DFT results

Compound  Space group  System  Functional  a<sub>iso</sub>(¹⁴N) [MHz]  Axial part b of the ¹⁴N hyperfine interaction (A∥ = a<sub>iso</sub> + 2b) [MHz]  e²Qq/h (¹⁴N) [MHz]  Spin density integrated over the atom's Voronoi cell [electrons]
beta-trisilicon tetranitride  P6<sub>3</sub>/m  N<sub>Si</sub> defect, charge 0, spin 1/2, about C1 symmetry, nucleus: N with 1 N at 1.41 Å and 2 Si at 1.79 to 1.82 Å, 1.41 Å from the atom with the most spin  PBEsol on HSE06 geometries  3.57  7.51  5.24  0.141